Simulation summary

adsorbed CH3CC on Ir(111) by rev-vdW-DF2 → net Bader charge on the adsorbate -0.36 e, work function change on adsorption (one adsorbate per 1.03 nm²) -0.65 eV, highest harmonic wavenumber of the adsorbate 3018 cm-1
adsorbed CH2NC(CH3)NC on Ru(10-15) by rev-vdW-DF2 → net Bader charge on the adsorbate -1.00 e, work function change on adsorption (one adsorbate per 1.35 nm²) -0.39 eV, highest harmonic wavenumber of the adsorbate 3044 cm-1
CH3N(CH2)CH2CH2N(CH3)CH3* on Si-terminated CoSi2(111) by rev-vdW-DF2 → net Bader charge on the adsorbate -0.41 e, work function change on adsorption (one adsorbate per 1.12 nm²) -1.85 eV, highest harmonic wavenumber of the adsorbate 3041 cm-1
CH2OH adsorbed on ethylbenzene-precovered Mo(110) (1.7 PhEt/nm²), 1.75 nm² cell, PhEt: ethylbenzene by rev-vdW-DF2 (remark: the search may have missed a lower arrangement of the layer) → net Bader charge on the adsorbate -0.57 e, work function change on adsorption -0.10 eV, highest harmonic wavenumber of the adsorbate 3511 cm-1
ScCp2 adsorbed on Al/Sc-terminated Al3Sc(111) by rev-vdW-DF2 → net Bader charge on the adsorbate 0.11 e, work function change on adsorption (one adsorbate per 2.03 nm²) -0.51 eV, highest harmonic wavenumber of the adsorbate 3138 cm-1
COH* on Al/Rh-terminated RhAl(110) by rev-vdW-DF2 → net Bader charge on the adsorbate -0.30 e, work function change on adsorption (one adsorbate per 1.01 nm²) -0.41 eV, highest harmonic wavenumber of the adsorbate 3494 cm-1
adsorbed CH3C(CH3)OH on Co(0001) by rev-vdW-DF2 → net Bader charge on the adsorbate -0.22 e, work function change on adsorption (one adsorbate per 0.85 nm²) -0.83 eV, highest harmonic wavenumber of the adsorbate 3526 cm-1
CO2 adsorbate on a dried a-SiO2 slab with strained, exposed Si and 1.4 free OH groups/nm², coverage 0.69 per nm², intact by r2SCAN+rVV10 (remark: one small patch, and a learned potential made the glass; the surface is metastable, as it has a lower form; at best metastable, as a reacted form is lower in r2SCAN+rVV10) → net Bader charge on the adsorbate -0.01 e, vacuum level shift on adsorption -0.02 eV
adsorbed CH3CH(C)NCHCNCCH on Ni(111) by rev-vdW-DF2 → net Bader charge on the adsorbate -1.12 e, work function change on adsorption (one adsorbate per 0.85 nm²) -0.96 eV, highest harmonic wavenumber of the adsorbate 3024 cm-1
SiH2CH2CHCH2 adspecies on the Si-terminated (011) surface of PtSi (cell axes b < a < c) by rev-vdW-DF2 → net Bader charge on the adsorbate -0.82 e, work function change on adsorption (one adsorbate per 1.58 nm²) -0.38 eV, highest harmonic wavenumber of the adsorbate 2979 cm-1
SiH2N(CH3)2 adsorption on Ru/Si-terminated CsCl-type RuSi(110) by rev-vdW-DF2 → net Bader charge on the adsorbate -0.03 e, work function change on adsorption (one adsorbate per 0.97 nm²) -1.09 eV, highest harmonic wavenumber of the adsorbate 3036 cm-1
Cl(ads) on bare Rh(111), atomic adsorption, coverage 1.01 per nm² by r2SCAN+rVV10 → net Bader charge on the adsorbate -0.41 e, work function change on adsorption -0.03 eV, magnitude of the adsorbate's Hirshfeld spin moment 0.00 μB